TmAuGe (P63mc, #186) by hybrid DFT (HSE06) -> net spin moment 0.66 μ_B/atom
Cr3AgSe8 (C2/m, #12), magnetic ordering: ferromagnetic by r²SCAN+rVV10 -> net spin moment 0.31 μ_B/atom
BaMn2Ge2 (I4/mmm, #139), alternating spin-up and spin-down (100) planes by DFT (PBEsol) -> net spin moment 0.00 μ_B/atom
Os2CoGe (F-43m, #216) by PBEsol+SOC -> net spin moment 0.42 μ_B/atom